Task: estimate the r2SCAN+rVV10 shifted to the HSE06 gap result for Cl3 Cs1 In1 Rb1 (space group No. 12).
Answer: zero-frequency electronic refractive index 1.82, electronic contribution to the dielectric constant 3.32, refractive index at a wavelength of 589 nm 1.93, long-wavelength birefringence 0.102, birefringence Δn at 589 nm 0.244 and E_onset (direct absorption, α = 1/μm) 2.67 eV

Q: What does r²SCAN give for Ag2 Sc3 Zn3 (space group No. 189)?
A: The L* (CIELAB colour) is 81, the color coordinate a* is 0.00, the yellowness (b*) is 12 and the C* is 12.

Task: estimate the r2SCAN+rVV10 result for C16H20Br6N6O2Re (space group P-1).
Answer: dNN(Re–Br) 2.51 Å

Q: What does r2SCAN+U give for Mg1 Ni1 O4 Pt1 (space group No. 74)?
A: The calculated direct-gap volume deformation potential aV is -0.24 eV, the volume scaling exponent of the magnetic moment is -0.02 and the bulk modulus is 167 GPa.

Task: estimate the r2SCAN+U result for Ni1 O6 Sb1 V1 (space group No. 163).
Answer: ab-plane hole mass 9.6 m0 and c-axis hole effective mass 2.7 m0

Task: estimate the r²SCAN result for Mo6 Nb1 Ta2 W3 (space group No. 71).
Answer: interband imaginary permittivity ε″ at 3 eV 24 and interband imaginary permittivity ε″ at 5 eV 21

Task: estimate the HSE result for Eu1 N7 Si4 Y1 (space group No. 186).
Answer: calculated minimum direct band gap 2.78 eV

Q: What does r2SCAN+U give for Co2 O9 Sr3 Ta1 (space group No. 5)?
A: The Ta quadrupolar coupling magnitude is 235 MHz and the position of the highest-frequency peak in the tantalum NQR spectrum is 46.3 MHz.